Calculated properties

crystal; symmetry; theory; result
FeEr₃Si₃; C2/m, no. 12; r²SCAN; worst-axis ρ0λ 69.6 ×10⁻¹⁶ Ω m²
Ga₂Sr₅N₄; Cmce, no. 64; r²SCAN; "average Bader volume of Sr 20.2 Å^3; average Bader volume of Ga 22.8 Å^3; average Bader volume of N 19.3 Å^3"
PrBS3; Pna21; r2SCAN shifted to the HSE06 gap; "refractive index for 589 nm light polarised parallel to the a-axis 2.50; nb(589 nm) 2.63; nc(589 nm) 2.61"
Al₂InLa₈; Immm, no. 71; r²SCAN; "CIE 1976 lightness 85; redness (a*) 0.00; b* (CIELAB color) 1; chroma in the CIE L*a*b* colour space 1"
CuFe2O4; P4122; r2SCAN+U; V/N 10.6 A^3/atom
PdCo₂La₅; I4/mcm, no. 140; r²SCAN; magnetic moment 0.00 μB/atom
Pt₂Pd₃Mg₄; P3̄m1, no. 164; r²SCAN; "bare intraband plasma frequency ħω_p 5.43 eV; lowest principal unscreened plasma frequency 5.37 eV; lowest-energy plasmon 13.60 eV; plasmonic figure of merit −ε′/ε″ at 633 nm 0.68; solar absorptance αs (opaque) 31 %; luminous transmittance T_lum for a 10 nm thin film 32 %"
Cs₃SrB₂O₆; P3̄m1, no. 164; r²SCAN; "bare intraband plasma frequency ħω_p 0.67 eV; lowest principal unscreened plasma frequency 0.13 eV; lowest-energy plasmon 0.44 eV; spectral width of the transmission window above the plasmon 0.35 eV; solar absorptance αs (opaque) 92 %; luminous transmittance T_lum for a 10 nm thin film 99 %"
TiCrAgS₄; P2/m, no. 10; r²SCAN; "hole effective mass mh* at 21° to the [101] axis 0.16 m_0; hole effective mass mh* at 16° to the [101̄] axis 0.77 m_0; hole effective mass along b 0.81 m_0"
SnRh₅; Cmmm, no. 65; r²SCAN; "400–700 nm absorption cross section per volume of a sphere in water in the small-particle limit 11 μm²/μm³; 700–1350 nm absorption cross section per volume of a sphere in water in the small-particle limit 2.4 μm²/μm³"
Sc2TaNbC4; P2/m; r²SCAN; "average Sc Bader charge 1.72 e; average Ta Bader charge 2.10 e; average Nb Bader charge 1.95 e; average C Bader charge -1.87 e"
Ag₂Mg₇; P3̄m1, no. 164; r²SCAN; "second-order elastic constant C11 95.7 GPa; second-order elastic constant C12 40.9 GPa; second-order elastic constant C13 15.6 GPa; second-order elastic constant C33 108 GPa; second-order elastic constant C44 18.8 GPa; second-order elastic constant C14 15.0 GPa"